First-principles data

crystal	symmetry	case	method	remark	result
wurtzite GaN	-	Rh interstitial defect, total spin moment of 1 μB in the +2 charge state and 2 μB in the +1 charge state	r2SCAN + one-dimensional multiphonon theory with HSE06 coupling	other routes probably dominate; depends on where the coupling is taken; such values missed their lab check badly, and real capture can be far faster	direct NMP electron capture cross section, 300 K, charge state +2 1.4e-15 cm²
4H-SiC	P63mc	Be on C's site, on the quasi-cubic site of C, net spin 1 μB at charge +3 and 0 μB at charge +2	HISS + one-dimensional multiphonon theory with HSE06 coupling	it has rearranged away from the named sites; a lower electronic state was found; from an extrapolated curve; other routes probably dominate; such values missed their lab check badly, and real capture can be far faster	direct NMP electron capture cross section, 300 K, charge state +3 1.9e-20 cm²
InGaZnO4	P2/m, #10	Se incorporated on the O sublattice, ordered-cation cell, O site, neighbours 2 Ga + 2 Zn, d_avg = 2.03 Å, M = 1 μB (q = +3), M = 0 μB (q = +2), metastable at q = +3	HISS + one-dimensional multiphonon theory with HSE06 coupling	one charge is never the lowest (negative U); the carrier changes its orbital on the way; other routes probably dominate; such values missed their lab check badly, and real capture can be far faster	direct NMP electron capture cross section, 300 K, charge state +3 2.6e-24 cm²
monoclinic HfO2	P21/c, #14	Hg incorporated on the Hf sublattice, total spin moment of 0 μB in the +2 charge state and 1 μB in the +1 charge state	DD-r2SCAN + one-dimensional multiphonon theory with HSE06 coupling	the host also self-traps holes; such values missed their lab check badly, and real capture can be far faster	hole trapping cross-section at room temperature, direct multiphonon mechanism, trap charge +1 before capture 6.7e-18 cm²
diamond cubic Si	-	Hf interstitial defect, total spin moment of 3 μB in the +1 charge state and 2 μB in the 0 charge state	HSE06 + one-dimensional multiphonon theory	the spin is unsure; from an extrapolated curve; other routes probably dominate; such values missed their lab check badly, and real capture can be far faster	direct NMP electron capture cross section, 300 K, charge state +1 8.1e-15 cm²; direct NMP electron capture cross section, 150 K, charge state +1 3.6e-15 cm²; direct NMP electron capture cross section, 450 K, charge state +1 1.6e-14 cm²; direct multiphonon rate coefficient for electron capture at room temperature into the defect with initial charge q = +1 1.7e-07 cm³/s; Eσ for electron capture near 300 K, initial charge state q = +1 0.04 eV
beta-Si3N4	P63/m	Ta on Si's site, net spin 1 μB at charge 0 and 0 μB at charge -1	r2SCAN + one-dimensional multiphonon theory with HSE06 coupling	the spin is unsure; a lower electronic state was found; depends on where the coupling is taken; such values missed their lab check badly, and real capture can be far faster	direct NMP electron capture cross section, 300 K, charge state 0 2.6e-14 cm²
wurtzite AlN	P63mc, #186	Si incorporated on the N sublattice, total spin moment of 3 μB in the +2 charge state and 2 μB in the +1 charge state	r2SCAN + one-dimensional multiphonon theory with HSE06 coupling	the spin is unsure; such values missed their lab check badly, and real capture can be far faster	hole trapping cross-section at room temperature, direct multiphonon mechanism, trap charge +1 before capture 2.2e-20 cm²
baddeleyite (ZrO2)	-	S incorporated on the O sublattice, O site in a shell of 3 Zr, mean radius 2.09 Å, charge states +4 and +3 with net moments of 0 μB and 1 μB respectively	HISS + one-dimensional multiphonon theory with HSE06 coupling	it has rearranged away from the named sites; one charge is never the lowest (negative U); a lower electronic state was found; one vibration describes it poorly; other routes probably dominate; depends on where the coupling is taken; such values missed their lab check badly, and real capture can be far faster	direct NMP electron capture cross section, 300 K, charge state +4 3.8e-18 cm²
α-quartz SiO2	P3221, #154	Fe incorporated on the Si sublattice, N↑ − N↓ equivalent to 4 μB at q = 0 and 5 μB at q = -1, higher-lying local minimum at q = -1	r2SCAN + one-dimensional multiphonon theory with HSE06 coupling	from an extrapolated curve; other routes probably dominate; depends on where the coupling is taken; such values missed their lab check badly, and real capture can be far faster	hole trapping cross-section at room temperature, direct multiphonon mechanism, trap charge -1 before capture 1.7e-20 cm²
β-Ga2O3	C2/m, #12	C interstitial defect, total spin moment of 0 μB in the +2 charge state and 1 μB in the +1 charge state	HSE06 + one-dimensional multiphonon theory	one charge is never the lowest (negative U); from an extrapolated curve; other routes probably dominate; such values missed their lab check badly, and real capture can be far faster	direct NMP electron capture cross section, 300 K, charge state +2 3.4e-17 cm²; direct NMP electron capture cross section, 150 K, charge state +2 5.1e-18 cm²; direct NMP electron capture cross section, 450 K, charge state +2 1e-16 cm²; direct multiphonon rate coefficient for electron capture at room temperature into the defect with initial charge q = +2 7.7e-10 cm³/s; Eσ for electron capture near 300 K, initial charge state q = +2 0.08 eV